Calculated properties

r²SCAN gives Ta at the Σ11 (332)[1-10] symmetric tilt grain boundary in bcc Mo (substituting for Mo 0.7 Å from the boundary plane, one solute atom per 0.93 nm²) (remark: this method missed its lab check) an E_seg vs. substitutional solute in bulk Mo (E_seg < 0: segregation favored) of 0.61 eV.